{"formula": "Pt6S7O", "sg": "R32", "xc": "SevenNet-l3i5 (machine-learned potential)", "V/N [Å^3/atom]": 19}
{"formula": "AlAu10Ca2Ga", "sg": "No. 115", "xc": "PET-OMAD-S (machine-learned potential)", "V/N [Å^3/atom]": 18}